Computed values

monoclinic ZrO2 [P21/c], C on O's site next to C on O's site, charge +1, spin 1/2, on the O site with 3 Zr at a mean 2.09 Å and the O site with 3 Zr at a mean 2.09 Å, about C1 symmetry, nucleus: Zr with 6 O at 2.04 to 2.29 Å and 1 C at 2.36 Å, 3.27 Å from the atom with the most spin | PBEsol on HSE06 geometries (remark: not checked against measurements) | ⁹¹Zr quadrupole coupling constant C_Q: -26.1 MHz
amorphous InGaZnO4 with a low mass density of 5.53 g cm⁻³, O atom (neighbours Zn at 1.89 Å (which has 4 O), In at 2.08 Å (6 O), In at 2.10 Å (5 O); 2.71 Å from the defect) at an O vacancy with one H 2.1 Å away (charge 0; as H on metal; the missing O was bonded to 2 In and 1 Zn; the metals nearest to the vacant site are In at 2.1 Å, In at 2.1 Å, Zn at 2.4 Å, Zn at 3.6 Å and Zn at 3.6 Å) | HSE06 on r2SCAN geometries (remark: not checked against measurements; a learned potential made the glass; the structure isn't a minimum in HSE06; it may ionize in a larger cell; this form is never the stable one in HSE06) | contact hyperfine parameter for O-17: -39.4 MHz | smallest-magnitude ¹⁷O A-tensor principal component: -32.0 MHz | principal ¹⁷O HFCC (middle in magnitude): -32.3 MHz | largest-magnitude principal value of the ¹⁷O hyperfine tensor: -53.8 MHz